DFT results

According to r2SCAN+rVV10, an Y$_{2}$MoTe$_{3}$O$_{12}$(100) slab [Pnma] has a surface energy γ of 0.32 J/m2. According to r2SCAN+rVV10, Rb$_{2}$InGe$_{4}$As$_{7}$ [Cm] has an atomic volume of 27.6 Å3/atom. According to DFT (r2SCAN), Rb$_{2}$CdGeTe$_{4}$ [I-42m] has a B$_{0}$ of 18 GPa. According to DFT (r2SCAN), ordered In$_{0.125}$Ga$_{0.875}$As [F-43m] has a B$_{0}$ of 70 GPa. At the Boltzmann equation in the hybrid HSE06, with Zn's mass set to 27 level, ZnAl2O4 spinel [Fd-3m] (temperature: 300, grain: 20, mass of: Zn, mass: 27.0) shows an orientationally averaged κ$_{ph}$ at room temperature from the BTE with HSE06 force constants and an artificial mass for one element of 35.82 W/m-K, a largest eigenvalue of the κ$_{l}$ tensor at room temperature (Peierls–Boltzmann equation, HSE06, mass of one species rescaled) of 35.82 W/m-K, a lowest directional κ$_{L}$ at room temperature from the HSE06 phonon Boltzmann transport equation with one element's mass modified of 35.82 W/m-K, a ratio of maximum to minimum directional lattice thermal conductivity at room temperature from the Boltzmann transport equation with HSE06 and a modified atomic mass for one element of 1.00, a directionally averaged lattice thermal conductivity of the isotopically pure crystal at room temperature from the Boltzmann transport equation using HSE06, with an altered atomic mass for one element of 36.18 W/m-K and a phonon ⟨Γ/ω⟩ at room temperature (HSE06, BTE, modified mass for one element) of 0.83 %. At the HSE06, on the structure from r2SCAN+U, of the electrons alone, at long wavelengths level, Ca$_{2}$CuO$_{3}$ (dicalcium cuprate) [Immm] shows a birefringence of 0.296 and a n of 2.038. According to DFT (r2SCAN), SrAlGeF [P4/nmm] has a magnetization M of 0.00 μB per atom. According to DFT (r2SCAN), Y$_{2}$TiN$_{3}$ [I4/mmm] has an E$_{form}$ of -1.77 eV per atom.